DFT results

Compound	System	Method	Remark	ΔE relative to the polar Pca2_1 phase [meV per formula unit]
(La, Cl)-codoped ZrO<sub>2</sub> in the antipolar Pbca structure (6.25% cation and 3.12% anion substitution, respectively)	σ = 0, single SQS configuration, Zr<sub>30</sub>La<sub>2</sub>O<sub>62</sub>Cl<sub>2</sub>	HSE06 on r²SCAN+rVV10 geometries	not checked against measurements	-8.8
non-polar orthorhombic (Pbcn) HfO2 with Si on 3.12% of the cation sites and Sn on 3.12% of the cation sites	stress-free, one quasi-random Hf30SiSnO64 cell	DFT-PBEsol	not checked against measurements	32.4
monoclinic (P21/c) ZrO2 with Sc on 6.25% of the cation sites, compensating vacancies on 1.56% of the O sites and uncompensated vacancies on 3.12% of the O sites	stress-free, one quasi-random Zr30Sc2O61 cell	DFT (LDA)	not checked against measurements	-30.6
m-phase HfO<sub>2</sub> (P21/c) containing yttrium at 3.12% and vanadium at 3.12% of all cations	σ = 0, single SQS configuration, Hf<sub>30</sub>YVO<sub>64</sub>	r²SCAN+rVV10	not checked against measurements	-37.3